Computed values

With r2SCAN meta-GGA, we obtain for K3AgBr4 [Pm-3m] (remark: doubtful: it includes the strain energy of another functional's geometry) a mixing energy relative to AgBr and KBr in the Fm-3m structure of 64.37 meV atom⁻¹.